* Ni$_{2}$CrO$_{2}$(BO$_{3}$) ludwigite: r²SCAN+U mean atoms-in-molecules (AIM) basin volume for Ni 8.6 Å3, mean atoms-in-molecules (AIM) basin volume for Cr 7.7 Å3, mean atoms-in-molecules (AIM) basin volume for B 1.6 Å3, mean atoms-in-molecules (AIM) basin volume for O 11.4 Å3
* tetragonal intermetallic ScTiRh$_{2}$ in No. 123: r2SCAN meta-GGA K$_{0}$ 167 GPa
* monoclinic CCPS in No. 14: r²SCAN+rVV10 magnitude of C$_{Q}$(Cr) 3.69 MHz, highest-frequency Cr NQR line 2.09 MHz
* tetragonal intermetallic V$_{4}$MnRu$_{5}$ in No. 123: r2SCAN meta-GGA average net Bader charge per V atom 1.14 e, average net Bader charge per Mn atom 0.66 e, average net Bader charge per Ru atom -1.04 e
* Ce4AuN4Br3 in Amm2: r2SCAN meta-GGA energy spacing of the two uppermost valence bands 0.30 eV
* triclinic pyridine iodine monochloride in No. 2: r²SCAN+rVV10 electron effective mass 2.60 mₑ
* rhombohedral AgBi$_{2}$SbS$_{6}$ in No. 146: r²SCAN+rVV10 stiffness coefficient c$_{15}$ 4.5 GPa
* Hf(P2S6)2 in I41/a: HSE06 hybrid DFT computed energy band gap 2.9 eV
* monoclinic bismuth selenide in No. 12: GW (G0W0 from r²SCAN) computed direct gap E$_{g}$^dir 0.93 eV, Z(VBM) 0.74, CBM quasiparticle weight Z 0.78, computed band gap with SOC 0.66 eV, computed lowest direct bandgap including spin-orbit interaction 0.69 eV; vs measured: Bi2Se3 (tetradymite, R-3m): band gap 0.27 eV (298 K)
* tetragonal strontium indium germanide Sr$_{2}$InGe$_{2}$ in No. 127: r2SCAN meta-GGA imaginary part of the interband dielectric function at 3 eV 9.6, imaginary part of the interband dielectric function at 5 eV 5.7
* monoclinic magnesium manganese nitride Mg$_{2}$MnN$_{2}$ in No. 12: r2SCAN meta-GGA electron effective mass 1.50 mₑ
* monoclinic titanium vanadium carbide Ti$_{5}$VC$_{6}$ in No. 12: r2SCAN meta-GGA (remark: metallic, and in good metals electrons carry most of the heat) electron thermal conductivity k$_{e}$ at room temperature (WF law) 34 W m-1 K-1, bulk-to-shear modulus ratio 1.35, speed of sound (longitudinal) 10.4 km/s, transverse acoustic velocity 6.33 km/s, Debye-averaged speed of sound 6.99 km/s, θ$_{D}$ 969 K, κ$_{min}$ 2.8 W m-1 K-1
* tetragonal intermetallic MnCo$_{5}$Al$_{4}$ in No. 123: r2SCAN meta-GGA mean interband ε″ (800–2500 nm) 30
* orthorhombic intermetallic La$_{2}$RuIn in No. 63: r2SCAN meta-GGA volume-normalised absorption cross-section of a small spherical particle in water over 400–700 nm 15 μm²/μm³, volume-normalised absorption cross-section of a small spherical particle in water over 700–1350 nm 5.5 μm²/μm³
* tetragonal intermetallic Sr$_{2}$PdAu$_{4}$Sn$_{3}$ in No. 115: r2SCAN meta-GGA imaginary part of the interband dielectric function at 3 eV 6.7, imaginary part of the interband dielectric function at 5 eV 6.5
* orthorhombic intermetallic Ba$_{2}$ZnBi$_{2}$ in No. 36: r²SCAN+rVV10 E above hull 55 meV/atom, E$_{coh}$ per atom 3.13 eV per atom, ρ 6.67 g/cc, energy of formation including the spin-orbit interaction -0.874 eV per atom